Computed values

[r²SCAN+rVV10] triclinic NbAsO4 (P-1): elastic tensor component C45 = -0.9 GPa, elastic tensor component C46 = -9.6 GPa, elastic tensor component C56 = 4.8 GPa
[DFT-r2SCAN] cubic BaTaO3 (Pm-3m): Ba 5d partial density of states at the Fermi level per eV per Ba atom = 0.066, Ta 5d partial density of states at the Fermi level per eV per Ta atom = 0.92, O 2p partial density of states at the Fermi level per eV per O atom = 0.048